Calculations on Bi1 Cl5 Hg4 Se2 in P2_1/c, #14 with r2SCAN+rVV10 shifted to the HSE06 gap yield a long-wavelength index of refraction of 2.35, an electronic contribution to the dielectric constant of 5.54, a 589 nm refractive index of 2.52, a birefringence Δn at long wavelengths of 0.196, a birefringence at a wavelength of 589 nm of 0.273 and an Abbe value of 10.

With r2SCAN shifted to the HSE06 gap, we obtain for Lu4O4Se3 in Amm2 a long-wavelength index of refraction of 2.81, an electronic contribution to the dielectric constant of 7.89, a 589 nm refractive index of 3.69, a birefringence Δn at long wavelengths of 1.360, a birefringence at a wavelength of 589 nm of 3.101 and a photon energy at which the direct absorption coefficient reaches 1 μm⁻¹ of 2.26 eV.

With r2SCAN+rVV10 shifted to the HSE06 gap, we obtain for C32H28Br2CuN4 in P-1, #2 a long-wavelength index of refraction of 1.83, an electronic contribution to the dielectric constant of 3.34, a 589 nm refractive index of 1.88, a birefringence Δn at long wavelengths of 0.195, a birefringence at a wavelength of 589 nm of 0.205 and an Abbe value of 19.

Calculations on rubidium manganese bromide in P6_3/mmc, #194 with r2SCAN+U+rVV10 shifted to the HSE06 gap yield a long-wavelength index of refraction of 1.83, an electronic contribution to the dielectric constant of 3.34, a 589 nm refractive index of 1.87, a birefringence Δn at long wavelengths of 0.014, a birefringence at a wavelength of 589 nm of 0.015 and an Abbe value of 30.

With r2SCAN+rVV10 shifted to the HSE06 gap, we obtain for Cs2Ac2NpSe6 (cesium actinium neptunium selenide) in C2/m, #12 a long-wavelength index of refraction of 2.13, an electronic contribution to the dielectric constant of 4.53, a 589 nm refractive index of 2.25, a birefringence Δn at long wavelengths of 0.134, a birefringence at a wavelength of 589 nm of 0.182 and a photon energy at which the direct absorption coefficient reaches 1 μm⁻¹ of 2.69 eV.

With r2SCAN shifted to the HSE06 gap, we obtain for YTh3O8 (yttrium thorium oxide) in C2/m, #12 a long-wavelength index of refraction of 2.23, an electronic contribution to the dielectric constant of 4.96, a 589 nm refractive index of 2.93, a birefringence Δn at long wavelengths of 0.468, a birefringence at a wavelength of 589 nm of 1.704 and a photon energy at which the direct absorption coefficient reaches 1 μm⁻¹ of 2.05 eV.

Calculations on lithium peroxide in Cmce, #64 with r2SCAN shifted to the HSE06 gap yield a long-wavelength index of refraction of 1.59, an electronic contribution to the dielectric constant of 2.54, a 589 nm refractive index of 1.61, a birefringence Δn at long wavelengths of 0.173, a birefringence at a wavelength of 589 nm of 0.181 and an Abbe value of 63.

Calculations on Cs2U3ReO12 (cesium uranium rhenium oxide) in R-3m, #166 with r2SCAN+U shifted to the HSE06 gap yield a long-wavelength index of refraction of 2.06, an electronic contribution to the dielectric constant of 4.23, a 589 nm refractive index of 2.15, a birefringence Δn at long wavelengths of 0.034, a birefringence at a wavelength of 589 nm of 0.027 and a photon energy at which the direct absorption coefficient reaches 1 μm⁻¹ of 3.53 eV.

Calculations on PdSnS (palladium tin sulfide) in P2_13, #198 with r2SCAN shifted to the HSE06 gap yield a long-wavelength index of refraction of 5.09, an electronic contribution to the dielectric constant of 25.9, a 589 nm refractive index of 3.76, a photon energy at which the direct absorption coefficient reaches 1 μm⁻¹ of 0.69 eV, a calculated excess of the optical onset over the energy gap of 0.35 eV and a photon energy at which the direct absorption coefficient reaches 10 μm⁻¹ of 0.73 eV.

Calculations on Ge1 Mg1 Na2 O4 in Pc, #7 with r2SCAN shifted to the HSE06 gap yield a long-wavelength index of refraction of 1.59, an electronic contribution to the dielectric constant of 2.53, a 589 nm refractive index of 1.61, a birefringence Δn at long wavelengths of 0.006, a birefringence at a wavelength of 589 nm of 0.007 and an Abbe value of 46.

With r2SCAN+rVV10 shifted to the HSE06 gap, we obtain for Fr2Mg2Te3 (francium magnesium telluride) in C2/m, #12 a long-wavelength index of refraction of 2.18, an electronic contribution to the dielectric constant of 4.77, a 589 nm refractive index of 2.33, a birefringence Δn at long wavelengths of 0.024, a birefringence at a wavelength of 589 nm of 0.025 and a photon energy at which the direct absorption coefficient reaches 1 μm⁻¹ of 3.00 eV.

Calculations on F1 Hg1 N1 in P2_1/c, #14 with r2SCAN+rVV10 shifted to the HSE06 gap yield a long-wavelength index of refraction of 1.90, an electronic contribution to the dielectric constant of 3.60, a 589 nm refractive index of 2.00, a birefringence Δn at long wavelengths of 0.293, a birefringence at a wavelength of 589 nm of 0.407 and an Abbe value of 11.